First-principles data

Within SevenNet-l3i5 (machine-learned potential), GeS2-II (remark: without LO-TO splitting) is found to have a highest zone-center phonon of 370 cm⁻¹.